Calculated properties

- NbCuSi2 [P4/nmm]: r2SCAN G 115 GPa, elastic modulus 283 GPa
- YCu2Te3 [C2/m]: r2SCAN+rVV10 G 14 GPa, elastic modulus 36 GPa